OFR2 run on barium zirconium arsenide BaZr2As2 [I4/mmm] finished: computed band gap = 0.00 eV
HSE06 hybrid DFT run on Hg2Pb2TeSe3 [Fmm2] finished: computed band gap = 0.71 eV
DD-r²SCANH run on K2MgZnSTe2 [Cm], at the lattice parameters of K2ZnCdSTe2 finished: computed band gap = 3.74 eV
DFT-LDA run on ordered Sc0.2In0.6Ga0.2N [R3m] finished: computed band gap = 0.48 eV
WC run on CaMgIn [I4/mmm] finished: computed band gap = 0.00 eV
MGGAC run on nickel tantalum sulfide NiTa2S6 [P42/mnm] finished: computed band gap = 0.00 eV
HSE06 hybrid DFT run on Ba5SSe4 [Immm], +2.4% uniaxial strain along [010], other dimensions held finished: computed band gap = 2.88 eV
DD-r²SCANH run on BaGeAs2O8 [C2/m] finished: computed band gap = 6.75 eV
HSE06 hybrid DFT run on FeIr7 intermetallic [Fm-3m] (remark: not the ground state) finished: computed band gap = 0.00 eV
HSE06 hybrid DFT run on 2-manganese tetraphosphide, -2% (010) biaxial strain finished: computed band gap = 1.58 eV [experimental value: unstrained MnP4 (monoclinic 8-layer (8L), C2/c): band gap 0.28 eV (single crystal, thermal gap, twice the resistivity activation energy, resistivity vs temperature)]
optB86b-vdW run on SnCSi6 [Cm] finished: computed band gap = 0.00 eV
r²SCAN0 run on Hg5ZnS5Te [Cm] finished: computed band gap = 1.40 eV